Computed values

Within DFT-r2SCAN, an In atom (bonded to 5 O; 3.38 Å from the defect) at an O vacancy (charge +2; the missing O was bonded to 1 Ga and 2 Zn; nearest metals Zn at 1.9 Å, Ga at 2.1 Å, Zn at 2.6 Å, Zn at 2.8 Å and Zn at 3.3 Å) in amorphous InGaZnO4 (remark: such values missed their lab check, which had only other elements; a learned potential made the glass) is found to have a C_Q (e²qQ/h) of ¹¹⁵In of -174 MHz and a η (EFG) of 0.32.